{"formula": "TlCuZrS3", "sg": "Cmcm", "xc": "DFT (r2SCAN)", "maximum phonon wavenumber [cm⁻¹]": 341, "mean phonon frequency [cm⁻¹]": 173, "Debye temperature Θ_D based on the mean phonon frequency ⟨ω⟩ [K]": 331, "widest gap in the phonon density of states [cm⁻¹]": 0, "zero-point energy [meV/atom]": 32.1, "c_v at 298 K [kJ/(kg K)]": 0.305}
{"formula": "C12H24INaO6", "sg": "R-3", "xc": "r2SCAN+rVV10", "maximum phonon wavenumber [cm⁻¹]": 3118, "mean phonon frequency [cm⁻¹]": 1238, "Debye temperature Θ_D based on the mean phonon frequency ⟨ω⟩ [K]": 2374, "widest gap in the phonon density of states [cm⁻¹]": 1469, "zero-point energy [meV/atom]": 230.2, "c_v at 298 K [kJ/(kg K)]": 0.879}
{"formula": "kawazulite (Bi2Te2Se)", "xc": "r2SCAN+rVV10", "maximum phonon wavenumber [cm⁻¹]": 160, "highest LO phonon frequency at Γ [cm⁻¹]": 158, "mean phonon frequency [cm⁻¹]": 89, "Debye temperature Θ_D based on the mean phonon frequency ⟨ω⟩ [K]": 171, "widest gap in the phonon density of states [cm⁻¹]": 0, "zero-point energy [meV/atom]": 16.6}
{"formula": "ScVCo2Sb2", "sg": "Pmn21", "xc": "DFT (r2SCAN)", "maximum phonon wavenumber [cm⁻¹]": 336, "highest LO phonon frequency at Γ [cm⁻¹]": 336, "mean phonon frequency [cm⁻¹]": 205, "Debye temperature Θ_D based on the mean phonon frequency ⟨ω⟩ [K]": 393, "widest gap in the phonon density of states [cm⁻¹]": 0, "zero-point energy [meV/atom]": 38.1}
{"formula": "PbUO4", "sg": "Pbcm", "xc": "DFT (r2SCAN)", "maximum phonon wavenumber [cm⁻¹]": 793, "highest LO phonon frequency at Γ [cm⁻¹]": 793, "mean phonon frequency [cm⁻¹]": 266, "Debye temperature Θ_D based on the mean phonon frequency ⟨ω⟩ [K]": 509, "widest gap in the phonon density of states [cm⁻¹]": 54, "zero-point energy [meV/atom]": 49.4}
{"formula": "Y6MnSn2S14", "sg": "P3", "xc": "DFT (r2SCAN)", "maximum phonon wavenumber [cm⁻¹]": 399, "highest LO phonon frequency at Γ [cm⁻¹]": 399, "mean phonon frequency [cm⁻¹]": 197, "Debye temperature Θ_D based on the mean phonon frequency ⟨ω⟩ [K]": 378, "widest gap in the phonon density of states [cm⁻¹]": 26, "zero-point energy [meV/atom]": 36.6}
{"formula": "SrMgNiF6", "sg": "P-31c", "xc": "r2SCAN+U", "maximum phonon wavenumber [cm⁻¹]": 536, "highest LO phonon frequency at Γ [cm⁻¹]": 535, "mean phonon frequency [cm⁻¹]": 273, "Debye temperature Θ_D based on the mean phonon frequency ⟨ω⟩ [K]": 523, "widest gap in the phonon density of states [cm⁻¹]": 10, "zero-point energy [meV/atom]": 50.7}
{"formula": "Tl2C2O4", "sg": "P21/c", "xc": "r2SCAN+rVV10", "maximum phonon wavenumber [cm⁻¹]": 1645, "highest LO phonon frequency at Γ [cm⁻¹]": 1645, "mean phonon frequency [cm⁻¹]": 484, "Debye temperature Θ_D based on the mean phonon frequency ⟨ω⟩ [K]": 928, "widest gap in the phonon density of states [cm⁻¹]": 440, "zero-point energy [meV/atom]": 89.9}
{"formula": "SrVF6", "sg": "P-1", "xc": "r2SCAN+U", "maximum phonon wavenumber [cm⁻¹]": 720, "highest LO phonon frequency at Γ [cm⁻¹]": 720, "mean phonon frequency [cm⁻¹]": 279, "Debye temperature Θ_D based on the mean phonon frequency ⟨ω⟩ [K]": 535, "widest gap in the phonon density of states [cm⁻¹]": 71, "zero-point energy [meV/atom]": 51.9}
{"formula": "CaP3", "sg": "P-1", "xc": "DFT (r2SCAN)", "remark": "may be too low, without LO-TO splitting", "maximum phonon wavenumber [cm⁻¹]": 465}
{"formula": "La2FeAlO6", "sg": "R-3", "xc": "r2SCAN+U", "maximum phonon wavenumber [cm⁻¹]": 733, "mean phonon frequency [cm⁻¹]": 338, "Debye temperature Θ_D based on the mean phonon frequency ⟨ω⟩ [K]": 647, "widest gap in the phonon density of states [cm⁻¹]": 37, "zero-point energy [meV/atom]": 62.8, "c_v at 298 K [kJ/(kg K)]": 0.428}
{"formula": "ZnGaPS", "sg": "R3m", "xc": "DFT (r2SCAN)", "maximum phonon wavenumber [cm⁻¹]": 406, "highest LO phonon frequency at Γ [cm⁻¹]": 403, "mean phonon frequency [cm⁻¹]": 231, "Debye temperature Θ_D based on the mean phonon frequency ⟨ω⟩ [K]": 443, "widest gap in the phonon density of states [cm⁻¹]": 13, "zero-point energy [meV/atom]": 43.0}
{"formula": "La2ThS5", "sg": "Pnma", "xc": "DFT (r2SCAN)", "maximum phonon wavenumber [cm⁻¹]": 337, "highest LO phonon frequency at Γ [cm⁻¹]": 337, "mean phonon frequency [cm⁻¹]": 176, "Debye temperature Θ_D based on the mean phonon frequency ⟨ω⟩ [K]": 338, "widest gap in the phonon density of states [cm⁻¹]": 0, "zero-point energy [meV/atom]": 32.7}
{"formula": "InSiP3", "sg": "Pnma", "xc": "DFT (r2SCAN)", "remark": "may be too low, without LO-TO splitting", "maximum phonon wavenumber [cm⁻¹]": 504}
{"formula": "SrRu2O8", "sg": "R-3", "xc": "DFT (r2SCAN)", "remark": "may be too low, without LO-TO splitting", "maximum phonon wavenumber [cm⁻¹]": 932}
{"formula": "BaGe4O9", "sg": "P321", "xc": "DFT (r2SCAN)", "maximum phonon wavenumber [cm⁻¹]": 921, "mean phonon frequency [cm⁻¹]": 405, "Debye temperature Θ_D based on the mean phonon frequency ⟨ω⟩ [K]": 778, "widest gap in the phonon density of states [cm⁻¹]": 70, "zero-point energy [meV/atom]": 75.4, "c_v at 298 K [kJ/(kg K)]": 0.437}
{"formula": "orpiment (As2S3)", "xc": "r2SCAN+rVV10", "maximum phonon wavenumber [cm⁻¹]": 399, "mean phonon frequency [cm⁻¹]": 209, "Debye temperature Θ_D based on the mean phonon frequency ⟨ω⟩ [K]": 401, "widest gap in the phonon density of states [cm⁻¹]": 73, "zero-point energy [meV/atom]": 38.8, "c_v at 298 K [kJ/(kg K)]": 0.457, "measured": "As2S3 (amorphous): Debye temperature = 450 K (calorimetric, glass, from Cp-T curves up to Tg, ±50 K, heat capacity curves)"}
{"formula": "RhSbO4", "sg": "I41md", "xc": "DFT (r2SCAN)", "maximum phonon wavenumber [cm⁻¹]": 776, "mean phonon frequency [cm⁻¹]": 409, "Debye temperature Θ_D based on the mean phonon frequency ⟨ω⟩ [K]": 785, "widest gap in the phonon density of states [cm⁻¹]": 166, "zero-point energy [meV/atom]": 76.1, "c_v at 298 K [kJ/(kg K)]": 0.370}
{"formula": "Ba5Os3O15Cl", "sg": "P63cm", "xc": "DFT (r2SCAN)", "maximum phonon wavenumber [cm⁻¹]": 942, "highest LO phonon frequency at Γ [cm⁻¹]": 942, "mean phonon frequency [cm⁻¹]": 319, "Debye temperature Θ_D based on the mean phonon frequency ⟨ω⟩ [K]": 612, "widest gap in the phonon density of states [cm⁻¹]": 145, "zero-point energy [meV/atom]": 59.3}
{"formula": "Sr(AsF6)2", "sg": "I-42d", "xc": "DFT (r2SCAN)", "maximum phonon wavenumber [cm⁻¹]": 765, "highest LO phonon frequency at Γ [cm⁻¹]": 765, "mean phonon frequency [cm⁻¹]": 331, "Debye temperature Θ_D based on the mean phonon frequency ⟨ω⟩ [K]": 635, "widest gap in the phonon density of states [cm⁻¹]": 115, "zero-point energy [meV/atom]": 61.6}
{"formula": "Rb2CoI4", "sg": "P21/m", "xc": "r2SCAN+U+rVV10", "maximum phonon wavenumber [cm⁻¹]": 219, "highest LO phonon frequency at Γ [cm⁻¹]": 218}
{"formula": "ScInSe2", "sg": "R-3m", "xc": "r2SCAN+rVV10", "remark": "may be too low, without LO-TO splitting", "maximum phonon wavenumber [cm⁻¹]": 295}
{"formula": "YFeF5", "sg": "C2/c", "xc": "r2SCAN+U", "maximum phonon wavenumber [cm⁻¹]": 626, "highest LO phonon frequency at Γ [cm⁻¹]": 626, "mean phonon frequency [cm⁻¹]": 249, "Debye temperature Θ_D based on the mean phonon frequency ⟨ω⟩ [K]": 478, "widest gap in the phonon density of states [cm⁻¹]": 0, "zero-point energy [meV/atom]": 46.3}
{"formula": "Ni3PdSi4", "sg": "P21/m", "xc": "DFT (r2SCAN)", "maximum phonon wavenumber [cm⁻¹]": 417, "mean phonon frequency [cm⁻¹]": 246, "Debye temperature Θ_D based on the mean phonon frequency ⟨ω⟩ [K]": 471, "widest gap in the phonon density of states [cm⁻¹]": 8, "zero-point energy [meV/atom]": 45.7, "c_v at 298 K [kJ/(kg K)]": 0.445}